Q: What does DFT-PBE give for the (10-10) surface plane of CaAg<sub>4</sub>Bi<sub>2</sub> in R-3m (t<sub>film</sub> = 4.2 Å)?
A: The specific surface energy is 0.6 J m⁻².

Task: estimate the PET-OMat-S (machine-learned potential) result for the (100) surface of PdPtGeSi in Pmn21 (5.4 Å film).
Answer: specific surface energy 1.1 J m⁻²

Task: estimate the DFT-PBEsol result for the (11-20) surface of In2Ga2AlP5 in R3m (7.9 Å film).
Answer: specific surface energy 0.7 J m⁻²

Q: What does DFT-PBEsol give for the (10-10) surface plane of L11 CoPt in R-3m (t<sub>film</sub> = 6.2 Å)?
A: The specific surface energy is 2.3 J m⁻².

Q: What does DFT-PBEsol give for the (10-10) surface of wurtzite GaAs in P63mc (3.5 Å film)?
A: The specific surface energy is 0.5 J m⁻².
In the lab, GaAs (F-43m) shows a surface energy of 0.76 J/m² ((110) face, fracture surface energy).

Task: estimate the PET-OMat-S (machine-learned potential) result for the (010) surface of orthorhombic NiGe in Pnma (5.2 Å film).
Answer: specific surface energy 1.3 J m⁻²

Task: estimate the DFT-PBEsol result for the (100) surface plane of HgZn<sub>2</sub>Se<sub>3</sub> in Imm2 (t<sub>film</sub> = 8.2 Å).
Answer: specific surface energy 0.3 J m⁻²

Task: estimate the SevenNet-0 (machine-learned potential) result for the (11-20) surface plane of wurtzite InSb (t<sub>film</sub> = 7.0 Å).
Answer: specific surface energy 0.3 J m⁻²

Q: What does PET-OMAD-S (machine-learned potential) give for the (100) surface plane of In<sub>2</sub>GaNAs<sub>2</sub> in Imm2 (t<sub>film</sub> = 3.8 Å)?
A: The specific surface energy is 0.4 J m⁻².

Task: estimate the DFT-r2SCAN result for the (010) surface plane of GeSiN<sub>2</sub>O in Cm (t<sub>film</sub> = 6.0 Å) (remark: doubtful: it includes the strain energy of another functional's geometry).
Answer: specific surface energy 2.0 J m⁻²

Task: estimate the DFT-PBE result for the (110) surface plane of ordered Hf<sub>0.5</sub>Zr<sub>0.5</sub>C in P4/mmm (t<sub>film</sub> = 7.0 Å).
Answer: specific surface energy 1.8 J m⁻²

Q: What does DFT-r2SCAN give for the (010) surface plane of WRuO<sub>4</sub> in Cmmm (t<sub>film</sub> = 13.7 Å) (remark: doubtful: it includes the strain energy of another functional's geometry)?
A: The specific surface energy is 1.2 J m⁻².

Task: estimate the RPBE result for the (111) surface plane of Li<sub>2</sub>O in Fm-3m (t<sub>film</sub> = 10.5 Å).
Answer: specific surface energy 0.5 J m⁻²

Task: estimate the PET-OMat-S (machine-learned potential) result for the (0001) surface plane of Rb<sub>3</sub>Bi in P6<sub>3</sub>/mmc (t<sub>film</sub> = 11.6 Å).
Answer: specific surface energy 0.1 J m⁻²

Task: estimate the PBE+D3(BJ) result for the (010) surface plane of ordered CuCl<sub>0.5</sub>I<sub>0.5</sub> in Pmc2<sub>1</sub> (t<sub>film</sub> = 14.0 Å) (remark: doubtful: it includes the strain energy of another functional's geometry).
Answer: specific surface energy 0.0 J m⁻²

Task: estimate the DFT-r2SCAN result for the (110) surface plane of ThPdSn in F-43m (t<sub>film</sub> = 11.9 Å).
Answer: specific surface energy 1.4 J m⁻²

Q: What does vdW-DF-C09 give for the (11-20) surface plane of TiNbCN in R3m (t<sub>film</sub> = 6.2 Å) (remark: doubtful: it includes the strain energy of another functional's geometry)?
A: The specific surface energy is 3.5 J m⁻².

Task: estimate the DFT-r2SCAN result for the (110) surface plane of Ti<sub>2</sub>HfCN<sub>2</sub> in I4/mmm (t<sub>film</sub> = 4.4 Å).
Answer: specific surface energy 1.6 J m⁻²

Task: estimate the CHGNet 0.3.0+D3(BJ) (machine-learned potential) result for the (110) surface plane of thortveitite (Sc<sub>2</sub>Si<sub>2</sub>O<sub>7</sub>) (t<sub>film</sub> = 15.1 Å).
Answer: specific surface energy 0.9 J m⁻²

Q: What does MACE-MPA-0 (machine-learned potential) give for the (11-20) surface plane of TiSnSe in P3m1 (t<sub>film</sub> = 5.0 Å)?
A: The specific surface energy is 0.5 J m⁻².

Task: estimate the DFT-PBEsol result for the (11-20) surface plane of TiTaSi<sub>2</sub> in P-6m2 (t<sub>film</sub> = 8.7 Å).
Answer: specific surface energy 2.1 J m⁻²

Task: estimate the DFT-r2SCAN result for the (100) surface plane of B19 WIr in Pmma (t<sub>film</sub> = 4.4 Å).
Answer: specific surface energy 2.7 J m⁻²

Q: What does DFT-PBEsol give for the (100) surface of WGeSi in Ibam (12.0 Å film)?
A: The specific surface energy is 2.3 J m⁻².

Q: What does DFT (LDA) give for the (0001) surface of Ag2In3 in P-3m1 (11.7 Å film) (remark: doubtful: it includes the strain energy of another functional's geometry)?
A: The specific surface energy is 0.7 J m⁻².